Simulation summary

W (space group Im-3m), Mg randomly substituted for W, 3.0 per 100 lattice sites, atoms at rest, averaged over directions by LDA + Kubo-Greenwood on PBEsol geometries (remark: spin-orbit coupling, which is left out, would probably raise it) => electrical resistivity in the T → 0 limit 19.3 μΩ cm, residual resistivity per unit defect concentration 6.4 μΩ cm per % of sites